Simulation summary

4H-SiC, Vac_Si-mediated S_Si diffusion, q=+1, unpaired electrons: 1
functional: r2SCAN meta-GGA
remark: this method missed its lab check
migration energy barrier E_m within the (0 0 1) plane: 5.70 eV

wurtzite AlN, Au hopping between interstitial positions, q=-1
functional: HSE06 hybrid DFT
2D migration barrier in the (0 0 1) plane: 0.46 eV

Al2O3, Fe migration by the interstitial mechanism, θ-phase, charge +1, unpaired electrons: 3
functional: r2SCAN meta-GGA
remark: this method missed its lab check
ΔE_m ([0 1 0] direction): 0.24 eV

polar orthorhombic HfO2, Au hopping between interstitial positions, q=-1
functional: RPA+ on HSE06's orbitals
remark: In r2SCAN a form with the displaced host atom further from the guest, or the host further rearranged, lies up to 0.1 eV below the lowest compact form; this method missed its lab check
ΔE_m ([0 0 1] direction): 1.36 eV

hexagonal BN, Vac_N-mediated P_N diffusion, q=+1
functional: CCSD(T) embedded in RPA+
remark: r2SCAN's value in the smaller cell, where this and the later corrections are taken, differs from the larger cell's by 0.21 eV; this method missed its lab check
migration energy barrier E_m within the (0 0 1) plane: 5.42 eV

wurtzite GaN, Vac_Ga-mediated Ti_Ga diffusion, q=-2
functional: HSE06 hybrid DFT
remark: this method missed its lab check
migration energy barrier E_m within the (0 0 1) plane: 2.36 eV